Calculated properties

With DFT-PBEsol, we obtain for the (001) surface of SrMg2Rh (Cmcm) (4.0 Å film) (remark: doubtful) a work function φ of 3.4 eV.
Calculations on the (100) surface of Ir3Rh (I4/mmm) (5.7 Å film) with BLYP (remark: doubtful: it includes the strain energy of another functional's geometry) yield a γ_surf of 2.2 J/m2.
Calculations on the (010) Sc3InN4 surface (Pmmn) (11.3 Å thick) with PET-OMat-S (machine-learned potential) yield a γ_surf of 1.0 J/m2.
Calculations on the (110) surface of MgZr3Pt2PdAl2 (Amm2) (3.5 Å film) with hybrid DFT (HSE06) (remark: doubtful: this k-mesh is coarse for a metal) yield an ionization potential (IP) of 3.8 eV.
Calculations on Sc2GaAlN4 (Pm) with DD-RSH-CAM yield a calculated max. energy gap near E_F of 4.387 eV and a calculated energy gap between occupied and unoccupied states of 4.387 eV.
Calculations on a zinc-on-platinum substitution (Zn_Pt) (site 3 of 4) in MoPt9In2 (P4/mmm) (1 out of 18) with DFT (r2SCAN) yield an energy of substitution of 0.0 eV.
With DFT-PBEsol, we obtain for a bismuth-on-sulfur substitution (Bi_S) (site 2 of 4) in SrB2S4 (Cc) (1 out of 24) (remark: doubtful) a calculated max. energy gap near E_F of 0.943 eV.
With DFT (r2SCAN), we obtain for Ir5Co (P2/m) a density of states N(E) averaged over approximately E_F ± 0.4 eV of 1.125 states/eV per atom.
Calculations on a gallium-on-tin substitution (Ga_Sn) in Ag2MnSnS4 (I-4) (1 out of 4) with DFT-PBEsol (remark: doubtful) yield a total magnetization of the cell of 0.004 μB and a largest local magnetic moment (spin contribution) of 3.839 μB.
With DFT (LDA), we obtain for B2TeSeS2 (P-1) (remark: doubtful) a m_e* of 1.04 m₀.
With HSEsol, we obtain for the (11-20) InAl3P3Sb surface (R3m) (4.1 Å thick) a calculated VBM–CBM gap of 2.6 eV.
Calculations on an oxygen-on-carbon substitution (O_C) in Hf4AuZnC2 (P-6m2) (1 out of 8) with v2-sregTM yield a density of states N(E) averaged over approximately E_F ± 0.4 eV of 0.557 states/eV per atom.